First-principles data

Within r²SCAN, TiTaMo2 (Fm-3m) is found to have a formation energy from the elements of -0.10 eV atom⁻¹.

Heusler MnRh2Ge was studied in optB86b-vdW (remark: doubtful: it includes the strain energy of another functional's geometry), where its formation energy from the elements equals -0.39 eV atom⁻¹.